Simulation summary

We ran r²SCAN on an O atom (bonded to 1 In, 1 Ga and 2 Zn at 1.83 to 2.19 Å) in amorphous InGaZnO4 of low density (5.53 g/cm³) (defect-free, quenched sample 8) (remark: such values missed their lab check; a learned potential made the glass) and found that its ¹⁷O quadrupole coupling constant (C_Q) is -2.25 MHz and its quadrupolar asymmetry is 0.45.
When an O atom (bonded to 3 In and 1 Zn; 3.18 Å from the defect) at an O vacancy (charge 0; the missing O was bonded to 1 In and 2 Ga; nearest metals Ga at 1.5 Å, In at 1.7 Å, Ga at 2.9 Å, In at 3.0 Å and Zn at 3.2 Å) in amorphous In-Ga-Zn oxide (In:Ga:Zn = 4:2:3) is calculated with r²SCAN (remark: such values missed their lab check; a learned potential made the glass), the ¹⁷O quadrupole coupling constant (C_Q) is -2.55 MHz and the quadrupolar asymmetry is 0.73.